Computed values

Compound	Symmetry	Method	Remark	Result
TiPt<sub>3</sub>	#194	r²SCAN	-	ρ<sub>calc</sub> 17.44 g/cm³; E<sub>compound</sub> − E<sub>competing</sub> phases 14 meV per atom; cohesive energy (E<sub>coh</sub>) 6.34 eV atom⁻¹; DOS at E<sub>F</sub> 0.24 per eV per atom
BaAgBi	P4/nmm	r2SCAN+rVV10	-	ρ<sub>calc</sub> 7.75 g/cm³; E<sub>compound</sub> − E<sub>competing</sub> phases 68 meV per atom; cohesive energy (E<sub>coh</sub>) 3.37 eV atom⁻¹; DOS at E<sub>F</sub> 0.07 per eV per atom
K<sub>2</sub>AsF<sub>5</sub>	#63	GW (G0W0 from r2SCAN)	-	calculated energy band gap 8.96 eV
(Nb, O) co-doped MoS<sub>2</sub>–5% WS<sub>2</sub> (10^20.6 cm⁻³ Nb, 10^16.3 cm⁻³ O) annealed at 675 °C after growth at 1100 °C in 10^−4 bar of hydrogen at anion share 0.75	-	our DFT code (r2SCAN)	hydrogen from H2 or its compound with the anion, whichever gives it the lower chemical potential	base-10 logarithm of the hole concentration per cm³ 20.60; log10 dopant solubility [cm^-3] 20.85; supersaturation Δμ -0.187 eV
ZnRh<sub>2</sub>Te<sub>2</sub>	#156	r²SCAN	-	cell volume per atom 21.2 Å³ per atom
8 µm of 2H-Al2GaInN4, doped to 2e15 cm⁻³	-	VASP (mBJ)	-	BV 2460 V; critical field E<sub>c</sub> 3.23 MV/cm; log10 of the tunneling current density at breakdown -3.67 A/cm²; E(α<sub>n</sub> = 10⁴ cm⁻¹) 4.03 MV/cm
Nb-doped MoSe<sub>2</sub> (10^20.7 cm⁻³) grown at 1100 °C with an anion share of 0.6	-	VASP (PBEsol with hybrid band edges)	in holes, at the solubility limit	log10 of the doping limit in cm⁻³ 20.77
Ba2ZnN2	Ibam	r2SCAN+rVV10	-	magnetization M 0.00 μB/atom